{"compound": "free-standing slab model of the anatase (I41/amd) TiO2 (100) surface containing 8 cation layers", "system": "p(2×1), both faces with 2 O replaced by 2 Cl apiece, per 72 Å² cell", "method": "r2SCAN+rVV10", "remark": "not checked against measurements", "σ_surf along the 7.55 Å cell vector (tension-positive convention) [N/m]": 1.81, "τ⊥ (surface stress normal to the 7.55 Å cell edge, tension positive) [N/m]": 1.35, "magnitude of the surface shear stress along the 7.55 Å cell edge [N/m]": 0.00}
{"compound": "diamond cubic Si", "space_group": "Fd-3m", "system": "Sb on Si's site next to interstitial Si, net spin 0 μB at charge +1 and 1 μB at charge 0, in a metastable form at charge +1 and 0", "method": "DFT-HSE06", "remark": "such energies were too low in their lab check", "Eem^vert (e⁻ capture, initial q = +1) [eV]": 0.17, "E_opt (vertical), electron photoionization to the conduction band from charge 0 [eV]": 0.30, "vertical emission energy for radiative hole capture at charge state 0 [eV]": 0.84, "vertical absorption energy for exciting a valence band electron to the defect at charge +1 [eV]": 0.97}
{"compound": "the intermediate in the aqueous cleavage of the Ga-O bond of Ga(OH)2(H2O)-OIn(OH)2(H2O) (a cluster model of an oxide of In, Ga, Zn or Sn, such as IGZO or ITO) by HF with H3O⁺", "system": "3 further explicit waters, etchant at 1 mol/L, its parts already together, a path on which the metal first binds the new group; at this point: with the bond whole and a new group other than water on the metal", "method": "ωB97M-V/SMD//B3LYP-D4", "Wiberg bond order between the central Ga and the leaving O": 0.53, "q_IAO(central Ga) [e]": 1.44, "charge of the departing O atom in the intrinsic atomic orbital basis [e]": -0.85, "Wiberg bond index (WBI) for the new Ga-F bond": 0.59}
{"compound": "α-cristobalite SiO2(101) with a single-silanol density of 4.9 nm⁻²", "system": "band of the O-H stretch of weakly hydrogen-bonded OH bonded to Si (2 modes per cell) at the reacting site before the step O-HfCl3* + H2O2 → O-HfCl2(OOH)* + HCl (earlier: HfCl4 binds at O-H and loses Cl as HCl), cell covering 1.6 square nanometres", "method": "DFT-PBEsol", "remark": "not checked against measurements", "IR intensity per cell with the field normal to the surface [km/mol]": 140}
{"compound": "bare (10-10) surface of AlN", "system": "ordered monolayer of the thiol C7H8S (R-SH → RS* + H*, R = benzyl, H* on a surface anion), molecular coverage 2.59 nm⁻², 2 per periodic cell", "method": "rev-vdW-DF2", "average number of molecule–surface bonds [per molecule]": 1.5, "average S–Al bond length (molecule–surface) [Å]": 2.42}
{"compound": "reaction SiH3Cl* → SiH2Cl* + H* on Si-terminated IrSi(011) (axes b < a < c) precovered with 7.6 Si per nm²", "system": "1.57 nm² of surface per periodic cell", "method": "rev-vdW-DF2", "remark": "this method missed its lab check on clean surfaces' barriers", "ETS − EIS, with the adsorbed reactant as initial state [eV]": 0.21, "Ea of the reverse step, with the products adsorbed apart as the reference [eV]": 1.14, "transition-state energy referenced to the vapor-phase reactant [eV]": -0.18, "coverage-induced shift of the transition-state energy from its clean-surface value, both relative to the gas phase [eV]": 0.22}
{"compound": "hafnium carbide", "space_group": "Fm-3m", "system": "Ag dissolved, rich limits from the elemental reference phases or the onset of spontaneous vacancy formation, neglecting secondary compound phases", "method": "RPBE on r2SCAN geometries", "remark": "the same calculation in r2SCAN missed its lab check", "Hf-rich equilibrium activation enthalpy of diffusion via V_C, with its most stable site as the zero of energy [eV]": 3.41, "C-rich equilibrium activation enthalpy of diffusion via V_C, with its most stable site as the zero of energy [eV]": 4.53}
{"compound": "zinc blende Al0.67Sc0.33N with Ca on 8.33% of the cation sites and Hf on 8.33% of the cation sites", "system": "stress-free, one quasi-random Al24Sc16Hf4Ca4N48 cell", "method": "DFT-PBEsol", "remark": "not checked against measurements", "energy relative to the wurtzite-type (B4) structure [meV per formula unit]": 133.9}
{"compound": "alpha-Al2O3", "space_group": "R-3c", "system": "N on O's site next to interstitial Cu, charge +1, spin 1/2, about C1 symmetry, nucleus: N with 4 Al at 1.88 to 2.00 Å and 1 Cu at 1.90 Å, part of the defect, 1.9 Å from the atom with the most spin", "method": "DFT-HSE06", "¹⁴N Fermi contact hyperfine constant [MHz]": 13.4, "axial part b of the ¹⁴N hyperfine interaction (A∥ = a_iso + 2b) [MHz]": 9.08, "¹⁴N quadrupole coupling constant e²qQ/h [MHz]": 1.90, "quadrupole asymmetry parameter": 0.54, "site spin magnetisation (Voronoi-cell integration) [electrons]": 0.164, "PAW-sphere s spin population of the atom [electrons]": 0.007}
{"compound": "CuCl2(001) surface", "system": "reaction Cu(acnac)* + Cl* + Hacnac(g) → Cu(acnac)2* + HCl(g) (acnac = 4-iminopent-2-en-2-olate) at a top Cu atom (originally bonded to 4 Cl), simulation cell with a 1.67 nm² cross-section parallel to the surface", "method": "RPBE//r2SCAN+rVV10", "remark": "not checked against measurements; a lower magnetic state may exist; a state is an ion pair, not a neutral adsorbed molecule; a state may be metastable; an electron also moves, which the equation doesn't show; its electronic state is in doubt", "ΔE_uptake of the ligand [eV]": 0.08}
{"compound": "amorphous In-Ga-Zn oxide (In:Ga:Zn = 2:1:2)", "system": "Zn atom (bonded to 4 O; 2.90 Å from the defect) at an O vacancy holding one H (charge +1; as H on metal; the missing O was bonded to 2 In and 1 Zn; nearest metals In at 2.0 Å, Zn at 2.1 Å, In at 2.1 Å, Zn at 2.9 Å and Ga at 3.6 Å)", "method": "DFT-r2SCAN", "remark": "such values missed their lab check; a learned potential made the glass", "⁶⁷Zn quadrupole coupling constant (C_Q) [MHz]": 14.4, "η (EFG)": 0.74}
{"compound": "a single Re adatom on Au(111)", "method": "DFT-PBEsol", "remark": "the same calculation in r2SCAN+rVV10 missed its lab check on metal adatoms", "ΔE_ads from the free atom (negative = exothermic) [eV]": -3.307}
{"compound": "bare monoclinic ZrO2(-111)", "system": "reaction Zr* + GeCl4(g) → [1 Ge in Zr's place]* + ZrCl4(g) at a top Zr atom (originally bonded to 6 O), 1.33 nm² cell", "method": "HSE06-D3(BJ)//r2SCAN+rVV10", "remark": "not checked against measurements", "reaction energy of the conversion [eV]": 2.52}
{"compound": "4H-silicon carbide", "system": "Be replacing Si neighboring Mg replacing Si, 4H polytype, charge 0, spin 1, on the hexagonal site of Si and the hexagonal site of Si, about C1 symmetry", "method": "DFT-HSE06", "remark": "such values missed their lab check; may be spin-contaminated; not corrected for spin contamination", "spin-spin contribution to the zero-field splitting D [MHz]": 1737, "magnitude of the zero-field splitting parameter E (spin-spin contribution only) [MHz]": 333}
{"compound": "cubic lanthanum oxide", "system": "N replacing O", "method": "DD-RSH-CAM", "remark": "this charge state isn't settled", "closest nitrogen–oxygen distance, charge state +5 [Å]": 1.22, "off-centre displacement of the N atom at charge +5 [Å]": 2.43, "closest nitrogen–oxygen distance, charge state +4 [Å]": 1.33, "off-centre displacement of the N atom at charge +4 [Å]": 2.38, "closest nitrogen–oxygen distance, charge state +2 [Å]": 1.37, "off-centre displacement of the N atom at charge +2 [Å]": 1.90}
{"compound": "HfZrO4", "space_group": "Pc", "system": "C on O's site next to Y on Hf's site, polar orthorhombic phase, Hf and Zr in alternate (001) planes, charge +1, on the O site with 2 Zr at 2.04 to 2.16 Å and 1 Hf at 2.13 Å, atom: Y with 7 O at 2.15 to 3.00 Å, part of the defect", "method": "DFT-r2SCAN", "net Bader charge on Y in the ground state [e]": 2.23}
{"compound": "pseudomorphic Al0.25Ga0.75N/GaN(0001)", "system": "Ga atom (bonded to 1 H at 1.67 Å and 3 N at 1.92 to 1.93 Å; bonded to the added H; 0.9 Å into the GaN from the interface at the Ga face (0001) of GaN) at an N vacancy with added H (charge 0; 0.9 Å into the GaN from the interface at the Ga face (0001) of GaN) in a stack", "method": "DFT-HSE06", "remark": "one small model of the interface; the alloy is an ordered stand-in", "IAO partial charge on Ga in the ground state [e]": 0.79}
{"compound": "germanium", "space_group": "Fd-3m", "system": "ordered alloy with indium at a site fraction x = 1/16 on the germanium sublattice, charge-neutral Ge15In cell with F-43m symmetry, under [111] uniaxial tensile stress, remaining stresses zero", "method": "DFT-r2SCAN", "shortest Ge–Ge bond length at peak stress among bonds present in the unstrained crystal [Å]": 2.47, "max. Ge-Ge interatomic distance at max. stress (zero-strain neighbor list) [Å]": 2.97, "minimum Ge–In distance at maximum stress among atoms that are neighbors in the unstrained crystal [Å]": 2.71, "longest Ge-In distance at maximum stress among pairs that are neighbours in the undeformed lattice [Å]": 2.77}
{"compound": "AlMe2(OiPr) adsorbed on bare GaN(10-10)", "system": "coverage 1.01 per nm², reacted: split into AlC4H10O (on Ga and N) and CH3 (on Ga), 1 Al-C bond opened", "method": "HSE06-D3//r2SCAN+rVV10", "remark": "not checked against measurements; counts from the monomer, though the vapour can be largely dimers; other products may be lower", "reactive adsorption energy from the gas (negative if exothermic) [eV]": -4.25}
{"compound": "In-Zn-O in the amorphous phase (In:Zn at. ratio 1:1)", "system": "Zn atom (bonded to 4 O; 2.58 Å from the defect) at interstitial H (charge -1; as a hydroxyl; nearest metals In at 2.6 Å, Zn at 2.6 Å, In at 2.6 Å, In at 2.9 Å and Zn at 2.9 Å)", "method": "LAK on r2SCAN geometries", "remark": "such values missed their lab check; a learned potential made the glass; metals trap two of the electrons, and in HSE06 such forms are almost never as stable as charge +1; includes a lasting rearrangement of the glass", "⁶⁷Zn quadrupole coupling constant (C_Q) [MHz]": -23.7}
{"compound": "H3PO4-aided aqueous reaction of water with the SiGe model cluster GeH(SiH3)2-SiH3 that breaks the Ge–Si bond", "system": "with 3 extra water molecules treated explicitly, 1 mol L⁻¹ etchant, direct pathway involving no adduct", "method": "ωB97M-V/SMD//B3LYP-D4", "remark": "this method missed its lab check; a lower path may exist; ωB97M-V's barriers for Ge and SiGe are far above those from measured etch rates", "gas-phase electronic component of the free-energy barrier at 25 °C [kJ/mol]": 177.1, "implicit solvation term in ΔG‡ (25 °C) [kJ/mol]": -16.3, "ZPE correction to the activation free energy at 25 °C [kJ/mol]": -10.6, "thermal enthalpy correction to ΔG‡ (excluding ZPE) at 25 °C [kJ/mol]": 2.6, "entropy term (-TΔS) of the free energy barrier at 25 °C [kJ/mol]": 49.6}
{"compound": "a Si dangling bond (backed by two Si and one O) near the interface of HfO2 on Si(001)", "system": "0.4 Å into the Si from interface 1, the upper (001) face of Si against HfO2, total charge 0, reaction: Si-H → H in one of that atom's back bonds", "method": "DFT-r2SCAN", "remark": "one path at one site in one model; only H's modes are counted; the same calculation in HSE06 missed its lab check", "zero-point energy contribution to the forward reaction barrier for hydrogen (¹H) [eV]": -0.063, "ΔZPE of the forward barrier for D [eV]": -0.045, "zero-point contribution to the barrier of the back reaction with hydrogen [eV]": -0.030, "ΔZPE of the reverse barrier with deuterium [eV]": -0.021, "ΔZPE of reaction for H [eV]": -0.033, "ZPE correction to ΔE_rxn with D in place of H [eV]": -0.023}
{"compound": "AlH(CH3)2 on Al/Ni-terminated NiAl(110) at an EtCp precoverage of 3.0 per nm²", "system": "1.64 nm² of surface per periodic cell", "method": "r2SCAN+rVV10//rev-vdW-DF2", "remark": "the same calculation in rev-vdW-DF2 missed its lab check on clean surfaces", "Ead (negative = bound) [eV]": -1.57}
{"compound": "cobalt", "space_group": "P6_3/mmc", "system": "strained along the (11-20) plane normal, no lateral cell relaxation", "method": "DFT-PBEsol", "remark": "not checked against measurements; approximate; only a few wavevectors were tested", "ideal strength (true stress, limited by elastic instability) [GPa]": 26.1, "tensile ε_eng at instability onset [%]": 11.8}
{"compound": "hydroxylated MgO(111), with 13.1 bridging OH per nm²", "system": "O atom (bonded to Mo; accepting an H bond from O; one of 2 alike) of intact adsorbed MoO2Cl2, coverage 1.09 per nm²", "method": "r2SCAN ΔSCF on r2SCAN+rVV10 geometries", "remark": "not checked against measurements; a bond of the surface opens; less sure, as electrons probably drifted into a level that the hole pulls down", "O 1s XPS chemical shift referenced to the O atom bonded to Mo in the free MoO2Cl2 molecule [eV]": -4.10, "final-state component ΔE_final of the O 1s shift from O bonded to Mo in MoO2Cl2 gas [eV]": -1.30}
{"compound": "hydroxylated monoclinic HfO2(-111), with 2.3 terminal OH and 2.3 bridging OH per nm²", "system": "reaction O-H* + NbCl5 → O-NbCl4* + HCl (first ligand exchange), 1.31 nm² cell", "method": "RPBE//r2SCAN+rVV10", "remark": "r2SCAN+rVV10 missed its lab check on barriers; other bonds change too; the saddle covers only part of the step", "ΔE‡ relative to the adsorbed reactants [eV]": 0.77, "energy of the activated complex with the isolated reactants taken as zero [eV]": -0.25, "barrier for the reverse step from an intermediate [eV]": 0.23}
{"compound": "zinc-blende gallium arsenide", "system": "Sn replacing As, charge 0, spin 1/2, about C1 symmetry, nucleus: As with 4 Ga at 2.45 to 2.48 Å, 3.98 Å from the atom with the most spin", "method": "DFT-HSE06", "remark": "probably depends on the cell's size; sensitive to the k-mesh; the isotropic part lacks core polarization; in a test radical the isotropic part was over 25% off the all-electron value", "smallest-magnitude principal value of the ⁷⁵As hyperfine tensor [MHz]": -0.46, "arsenic-75 hyperfine tensor eigenvalue with the middle absolute value [MHz]": 0.69, "⁷⁵As hyperfine principal component Azz (largest in magnitude) [MHz]": 61.8}
{"compound": "one additional Cl atom incorporated in an amorphous Ti42C17N41 matrix", "system": "mean across simulation cells, at the energetically most favorable site", "method": "DFT-r2SCAN", "remark": "a most stable site has a host atom moved to another place, and a lower one may have been missed; a learned potential made the glass", "chlorine–host closest-approach distance [Å]": 2.44, "chlorine coordination number": 4.3}
{"compound": "In-Ga-O in the amorphous phase (In:Ga at. ratio 1:1)", "system": "In atom (neighbours O at 2.08, 2.15, 2.16, 2.22 and 2.44 Å; H at 1.82 Å; nearest metal Ga at 3.03 Å; 1.82 Å from the defect) at an O vacancy holding one H (charge -1; as H on metal; the missing O was bonded to 3 In and 1 Ga; nearest metals In at 1.6 Å, Ga at 1.7 Å, In at 2.4 Å, In at 2.4 Å and Ga at 3.6 Å)", "method": "LAK on r2SCAN geometries", "remark": "such values missed their lab check, which had only other elements; a learned potential made the glass; metals trap two of the electrons, and in HSE06 such forms are almost never as stable as charge +1", "quadrupole coupling constant C_Q of ¹¹⁵In [MHz]": -294, "η (EFG)": 0.59}
{"compound": "non-crystalline In–Ga–Zn oxide with [In]:[Ga]:[Zn] = 3:2:1", "system": "O atom (bonded to 1 In and 2 Ga; 3.11 Å from the defect) at interstitial H (charge -1; as H on metal; nearest metals Ga at 1.7 Å, Ga at 1.9 Å, Ga at 2.8 Å, Ga at 2.9 Å and In at 3.3 Å)", "method": "LAK on r2SCAN geometries", "remark": "such values missed their lab check; a learned potential made the glass; usually not the lowest form at this charge", "¹⁷O C_Q [MHz]": 5.19}
{"compound": "polar orthorhombic (Pca21) HfO2 with La on 12.5% of the cation sites and compensating vacancies on 3.12% of the O sites, with the dopants filling adjacent cation planes in turn, normal to the polar phase's a axis", "system": "stress-free, Hf28La4O62 cell, single domain, axis 1 the long one and 3 along the polarization as counted from fluorite", "method": "DFT (LDA)", "remark": "not checked against measurements", "elastic stiffness coefficient c11 (Voigt notation) [GPa]": 360, "elastic stiffness coefficient c22 (Voigt notation) [GPa]": 381, "elastic stiffness coefficient c33 (Voigt notation) [GPa]": 372, "elastic stiffness coefficient c23 (Voigt notation) [GPa]": 138, "elastic stiffness coefficient c13 (Voigt notation) [GPa]": 125, "elastic stiffness coefficient c12 (Voigt notation) [GPa]": 153}
{"compound": "In-Ga-O in the amorphous phase (In:Ga at. ratio 1:5)", "system": "Ga atom (with a share of the trapped electrons; neighbours O at 1.89, 1.89 and 1.93 Å; H at 2.02 Å; nearest metal In at 2.70 Å; 1.59 Å from the defect) at an O vacancy holding one H (charge -1; as H on metal; the missing O was bonded to 1 In and 2 Ga; nearest metals Ga at 1.6 Å, Ga at 2.0 Å, In at 2.2 Å, Ga at 3.3 Å and Ga at 3.3 Å)", "method": "HSE06 ΔSCF on r2SCAN geometries", "remark": "not checked against measurements; a learned potential made the glass; metals trap two of the electrons, and in HSE06 such forms are almost never as stable as charge +1; without the cell's charged background, about 0.2 eV higher per unit of positive charge", "Ga 2p chemical shift in binding energy, referenced to the average of all Ga sites in the defect-free film [eV]": -0.25}